Simulation summary

compound & space group & case & method & strain energy [meV per atom] & shear stress [GPa] \\
\hline
V$_{2}$O$_{5}$ (vanadium pentoxide) & Pbam & strained +3% in shear between [010] and [001] & PET-OMAD-S (machine-learned potential) & 1.301 & 0.981 \\